First-principles data

According to HSE06, intermetallic Fe2NiSn (space group F-43m, no. 216) has a formation energy of -0.09 eV per atom.
According to r²SCAN+rVV10, HfZrTiSe6 (space group P312) has a formation energy of -1.46 eV per atom.
According to PBEsol, ditungsten nitride (space group Pmmn, no. 59) has a formation energy of -0.28 eV per atom. Experiment gives W2N (Fm-3m) a formation enthalpy of -17.2 kcal/mol, or -0.249 eV/atom (298 K).
According to LDA, La8Se3O (space group Cm, no. 8) (remark: doubtful: it includes the strain energy of another functional's geometry) has a formation energy of -1.28 eV per atom.